Computed values

r²SCAN run on Zr2Pd9Sn (P4/mmm) finished: electrons per atom (filled shells, Sn 5p) = 2.5, band centre from the Fermi level (filled shells, Sn 5p) = -4.48 eV
r²SCAN run on CoMn2Te4 (Fd-3m, cubic) finished: energy of formation = -0.34 eV/atom
r²SCAN run on BaNiSn (P2_1/c, monoclinic) finished: reflectance (450 nm) = 40 %, reflectance (550 nm) = 44 %, reflectance (633 nm) = 46 %, reflectance (650 nm) = 47 %
r²SCAN run on Ca2IrGa7 (P-4m2) finished: absorption of a small sphere in water (400 to 700 nm) = 12 μm²/μm³, absorption of a small sphere in water (700 to 1350 nm) = 5.6 μm²/μm³
HSE06 run on MgHfWO6 (P4_2nm, tetragonal) finished: calculated least direct gap = 3.97 eV, calculated band gap with spin-orbit coupling = 3.92 eV, calculated least direct gap with spin-orbit coupling = 3.92 eV
r2SCAN+U shifted to the HSE06 gap run on Sr4CrMoO8 (C2/m, monoclinic) finished: calculated onset above band gap = 0.60 eV, onset of direct absorption at 10 per μm = 2.42 eV, direct absorption at 589 nm = 0.073 per μm, efficiency of an ideal solar cell 0.5 μm thick by direct absorption = 12.2 %
r²SCAN run on NiIrGe2 (Pmn2_1, orthorhombic) finished: calculated band gap = 0.00 eV
r²SCAN run on La2Pd4Zn3 (Cmce, orthorhombic) finished: width of hyperbolic range = 0.00 eV, mean interband ε2 from 800 to 2500 nm = 43